First-principles data

compound  symmetry  system  theory  remark  substitution energy [eV]
CsK4CuO2Se  P4/mmm  F substituting for O, 1 in 8  DFT (r2SCAN)  -  -0.42
PbCd3S4  Cm, No. 8  Se(S) center (next to 3 Cd), substituted fraction x = 1/16  optB88-vdW  doubtful: it includes the strain energy of another functional's geometry  0.45
strontium orthostannate (Sr2SnO4)  P42/ncm, No. 138  Lu(Sr) center, substituted fraction x = 1/8  r2SCAN+D3(BJ)-ATM  -  0.58
Nb14ZnSn  P4/mmm, No. 123  Ta(Nb) center (site 1 of 5), substituted fraction x = 1/28  DFT-PBEsol  -  0.10
Cs2CaMnF6  Fm-3m  O substituting for F, 1 in 18  DFT (r2SCAN)  -  2.44
D024 TiPt3  P63/mmc, No. 194  Pb(Pt) center (site 1 of 2), substituted fraction x = 1/24  MACE-MPA-0 (machine-learned potential)  -  2.28
chalcopyrite silver aluminum telluride  -  Cr(Ag) center, substituted fraction x = 1/8  hybrid DFT (HSE06)  -  0.17
Pt3B2  R-3c, No. 167  Ga(B) center, substituted fraction x = 1/16  DFT-PBEsol  -  0.26
SrMgH4  Cmc21, No. 36  Ba(Sr) center, substituted fraction x = 1/8  DFT (r2SCAN)  -  -0.01
NbS  P3m1  Zn substituting for Nb, 1 in 18  DFT (r2SCAN)  -  1.78
L12 Pt3In  Pm-3m  Ga substituting for Pt, 1 in 24  hybrid DFT (HSE06)  -  -1.29
Rb2LiAlF6  P-3m1  In substituting for Al, 1 in 6  AM05  doubtful: it includes the strain energy of another functional's geometry  4.74
Nb3In  Pm-3n  Zr substituting for In, 1 in 8  PET-OMAD-S (machine-learned potential)  -  0.18
iron(III) niobate (FeNbO4)  C2/m, No. 12  S(O) center (site 2 of 4), substituted fraction x = 1/24  r2SCAN+rVV10  not the ground state; doubtful: it includes the strain energy of another functional's geometry  3.43
K2OsO2Cl4  I4/mmm, No. 139  Br(Cl) center, substituted fraction x = 1/16  DFT-PBEsol  -  0.31
KSnFI2  P21/m, No. 11  Te(I) center (5-fold site), substituted fraction x = 1/12  PET-OMat-S+D3(BJ) (machine-learned potential)  -  1.68
ZrPd6Si4  P-6m2  Cd substituting for Pd (11-fold site), 1 in 36  rev-vdW-DF2  doubtful: it includes the strain energy of another functional's geometry  1.90
Mn2FeCoN4  I-4  Cd substituting for Co, 1 in 4  DFT-PBEsol  -  2.20
TiPd2  I4/mmm, No. 139  Ni(Pd) center, substituted fraction x = 1/18  PET-OMat-S (machine-learned potential)  -  0.43
Pt2SSe2Te  Pm, No. 6  As(Te) center (site 2 of 2), substituted fraction x = 1/4  rVV10  -  0.11
Cs2Ag2TiS4  P42/mcm  Nb substituting for Ti, 1 in 4  SCAN+rVV10  doubtful: it includes the strain energy of another functional's geometry  2.19
Ti6Ge2Si  P31m, No. 157  As(Si) center, substituted fraction x = 1/6  hybrid DFT (HSE06)  -  -0.75
GaAl2P3  Pm  Si substituting for P (site 4 of 6), 1 in 12  DFT (r2SCAN)  -  2.31
Ca2Zn2Bi3  P-1, No. 2  Pb(Bi) center (next to 1 Bi, 6 Ca and 1 Zn), substituted fraction x = 1/12  r2SCAN+SOC  doubtful: it includes the strain energy of another functional's geometry  0.18